Simulation summary

DFT (LDA) predicts that TiReFeCo (No. 99) has a density of states within about 0.4 eV of the Fermi energy of 1.325 states/eV per atom, a spin polarisation of the electronic states near the Fermi level of -22.74 % and a maximum spin magnetic moment on a single atom of 1.220 Bohr magnetons.
DFT-PBE predicts that the neutral Ti self-interstitial in Ti3MoN2 (No. 44) (-3% biaxial strain in the (001) plane ({001} in the parent tetragonal cell), 30-atom supercell) has a density of states within about 0.4 eV of the Fermi energy of 0.561 states/eV per atom.
DFT (r2SCAN) gives a neutral vacant Mn site in MnB2 (manganese diboride) (No. 191) (24 atoms/cell) (remark: not the ground state) a density of states within about 0.4 eV of the Fermi energy of 0.331 states/eV per atom, a spin polarisation of the electronic states near the Fermi level of -0.46 %, a net μ_spin per cell of 15.09 Bohr magnetons and a maximum spin magnetic moment on a single atom of 2.883 Bohr magnetons.
DFT (LDA) predicts that the neutral Mo self-interstitial in MoP (molybdenum phosphide) (No. 38) (32-atom simulation cell, +2% equibiaxial strain parallel to (10-10)) has a density of states within about 0.4 eV of the Fermi energy of 0.484 states/eV per atom.
DFT-PBEsol gives Ti-site Hf (site 1 of 2) in Ti3W3C5 (No. 8) (1 of 9 replaced) a density of states within about 0.4 eV of the Fermi energy of 0.355 states/eV per atom.
AM05 predicts that HfTiV2O8 (No. 1) has a density of states within about 0.4 eV of the Fermi energy of 0.409 states/eV per atom, a spin polarisation of the electronic states near the Fermi level of 93.44 % and a maximum spin magnetic moment on a single atom of 0.760 Bohr magnetons.
DFT-PBEsol predicts that ScAgGe (No. 157) has a density of states within about 0.4 eV of the Fermi energy of 0.249 states/eV per atom.
PW91 predicts that RbNaTa4O12 (No. 216) has a density of states within about 0.4 eV of the Fermi energy of 0.549 states/eV per atom.
DFT-PBE predicts that a neutral Ag vacancy (site 1 of 3) in Ag5CuSn2 (Pmm2) (32-atom cell) has a density of states within about 0.4 eV of the Fermi energy of 0.278 states/eV per atom.
optB88-vdW gives Te-site As in 1T-platinum ditelluride (1 of 18 replaced) a density of states within about 0.4 eV of the Fermi energy of 0.357 states/eV per atom.
DFT-PBE predicts that RuRhCoAl3 (No. 38) has a density of states within about 0.4 eV of the Fermi energy of 0.336 states/eV per atom.
DFT (r2SCAN) predicts that Sn substituting for Bi (3-fold site) in alpha-Bi2Pd (C2/m) (6.25% Sn) has a density of states within about 0.4 eV of the Fermi energy of 0.408 states/eV per atom.